Simulation summary

r2SCAN run on tetragonal HfZrSiS2 (P4/nmm) finished: formation energy from the elements = -1.44 eV atom⁻¹
r2SCAN run on rhombohedral ordered Mg0.2Zn0.8Al2O4 (R3m) finished: formation energy from the elements = -2.93 eV atom⁻¹
r2SCAN+rVV10 run on orthorhombic AsTe5 (Cmmm) finished: formation energy from the elements = 0.08 eV atom⁻¹
r2SCAN run on K7Cu6Au22 (C2/m) finished: formation energy from the elements = -0.19 eV atom⁻¹